Calculated properties

| Crystal | Symmetry | Functional | Remark | Result |
|---|---|---|---|---|
| LaAgSb2 | P4/nmm | r2SCAN+SOC | The undoped crystal's own electrons and holes change the coefficient by 10 μV/K or more up to 10²¹ per cm³ at 300 K, up to 10²¹ at 600 K and up to 10²¹ at 900 K, and the second set's often at heavier doping and lower temperature too. Those values, of which some even have their sign reversed, hang on the overlap, and on giving electrons and holes the same relaxation time. r2SCAN can close a real gap | undoped Seebeck coefficient with scattering by density of states (300 K) -34 μV/K; undoped Seebeck coefficient with scattering by density of states (600 K) -51 μV/K |
| Th2B2C3 | #58 | HSE06+SOC | - | undoped Seebeck coefficient with scattering by density of states (300 K) -9 μV/K |
| Zr2FePdBi2 | #122 | HSE06+SOC | - | undoped Seebeck coefficient with scattering by density of states (600 K) -678 μV/K; undoped Seebeck coefficient with scattering by density of states (900 K) -457 μV/K |
| MgCd4Te5 | #119 | r2SCAN+SOC | - | undoped Seebeck coefficient with scattering by density of states (600 K) -1057 μV/K |
| PtGeSe3 | #12 | HSE06+SOC | - | undoped Seebeck coefficient with scattering by density of states (600 K) -939 μV/K |
| RbYTe2 | #194 | r2SCAN+SOC | - | undoped Seebeck coefficient with scattering by density of states (600 K) 490 μV/K |
| PdSiSe3 | #12 | r2SCAN+SOC | The undoped crystal's own electrons and holes change the coefficient by 10 μV/K or more up to 10¹⁸ per cm³ at 900 K, and the second set's often at heavier doping and lower temperature too. Those values hang on the gap, and on giving electrons and holes the same relaxation time. r2SCAN usually makes a gap too narrow | undoped Seebeck coefficient with scattering by density of states (600 K) -908 μV/K |
| Bi3AsS6 | #36 | HSE06+SOC | - | undoped Seebeck coefficient with scattering by density of states (600 K) -214 μV/K |
| HgCd4S5 | #160 | HSE06+SOC | - | undoped Seebeck coefficient with scattering by density of states (900 K) -843 μV/K |
| Cu2MoTe4 | #121 | HSE06+SOC | - | undoped Seebeck coefficient with scattering by density of states (600 K) 508 μV/K; undoped Seebeck coefficient with scattering by density of states (900 K) 373 μV/K |
| WNiP2 | P63/mmc | HSE06+SOC | - | undoped Seebeck coefficient with scattering by density of states (300 K) 4 μV/K; undoped Seebeck coefficient with scattering by density of states (600 K) 7 μV/K; undoped Seebeck coefficient with scattering by density of states (900 K) 10 μV/K |
| Si-III | - | HSE06+SOC | - | undoped Seebeck coefficient with scattering by density of states (300 K) -93 μV/K; undoped Seebeck coefficient with scattering by density of states (600 K) -81 μV/K; undoped Seebeck coefficient with scattering by density of states (900 K) -58 μV/K |
| Ba3Ta2S8 | #10 | HSE06+SOC | - | undoped Seebeck coefficient with scattering by density of states (600 K) -798 μV/K |
| Bi2Ge3S6 | R3m | HSE06+SOC | - | undoped Seebeck coefficient with scattering by density of states (300 K) -8 μV/K; undoped Seebeck coefficient with scattering by density of states (600 K) 3 μV/K |
| Cu2ZrSeS2 | C2/m | HSE06+SOC | - | undoped Seebeck coefficient with scattering by density of states (900 K) 84 μV/K |
| Y4TiO4Se4 | #12 | r2SCAN+SOC | The undoped crystal's own electrons and holes change the coefficient by 10 μV/K or more up to 10¹⁸ per cm³ at 600 K and up to 10²⁰ at 900 K, and the second set's often at heavier doping and lower temperature too. Those values, of which some even have their sign reversed, hang on the gap, and on giving electrons and holes the same relaxation time. r2SCAN usually makes a gap too narrow. HSE06 gives these bands a gap of 1.18 eV | undoped Seebeck coefficient with scattering by density of states (300 K) -319 μV/K |
| Ba2InGaS5 | #36 | r2SCAN+SOC | - | undoped Seebeck coefficient with scattering by density of states (900 K) -1061 μV/K |
| BaTeS3 | #62 | r2SCAN+SOC | - | undoped Seebeck coefficient with scattering by density of states (900 K) -355 μV/K |
| AgPtAsS2 | #36 | r2SCAN+SOC | The undoped crystal's own electrons and holes change the coefficient by 10 μV/K or more up to 10¹⁸ per cm³ at 300 K, up to 10¹⁹ at 600 K and up to 10²⁰ at 900 K, and the second set's often at heavier doping and lower temperature too. Those values, of which some even have their sign reversed, hang on the gap, and on giving electrons and holes the same relaxation time. r2SCAN usually makes a gap too narrow. HSE06 gives these bands a gap of 0.69 eV | undoped Seebeck coefficient with scattering by density of states (900 K) -4 μV/K |
| SrZrSe3 | Pnma | HSE06+SOC | - | undoped Seebeck coefficient with scattering by density of states (300 K) 505 μV/K |
| BaAuTeF | #129 | HSE06+SOC | - | undoped Seebeck coefficient with scattering by density of states (600 K) -674 μV/K |
| In2HfS3 | P21/m | r2SCAN+SOC | The undoped crystal's own electrons and holes change the coefficient by 10 μV/K or more up to 10¹⁹ per cm³ at 300 K, up to 10²⁰ at 600 K and up to 10²⁰ at 900 K, and the second set's often at heavier doping and lower temperature too. Those values, of which some even have their sign reversed, hang on the gap, and on giving electrons and holes the same relaxation time. r2SCAN usually makes a gap too narrow. HSE06 gives these bands a gap of 0.11 eV | undoped Seebeck coefficient with scattering by density of states (300 K) -23 μV/K |
| hexagonal antiperovskite Ba3BiN | - | HSE06+SOC | - | undoped Seebeck coefficient with scattering by density of states (600 K) 518 μV/K; undoped Seebeck coefficient with scattering by density of states (900 K) 394 μV/K |